Simulation summary

Compound, Case, Method, Remark, Energy of the pair of substitutional S and a vacancy on Rh sites above the most stable state of S there [eV]
"diffusion of S along the Rh(111)–TaN(0001) coincidence boundary, with Ta-terminated WC-type TaN", "16:13 surface unit cells, twist angle 13.9°, in-plane strain in TaN of 1.5% and 1.5%", PBEsol, the same calculation in r2SCAN missed its lab check; an idealized interface; may depend on the cell's width, 0.73